Computed values

Crystal  Functional  Remark  ΔH‡(298 K) relative to separated reactants on the singlet surface [kJ/mol]
the gas-phase protolysis PtCl2(CO)2 + CH3CH2OH → Pt(CH3CH2O)Cl(CO)2 + HCl  PBE0-D3(BJ)//ωB97X-D3(BJ)  the same calculation in ωB97M-V missed its lab check on activation energies  93.4
protolysis of CpIn by HI in the gas phase, giving InI and cyclopentadiene  ωB97M-V//ωB97X-D3(BJ)  this method missed its lab check on activation energies  46.2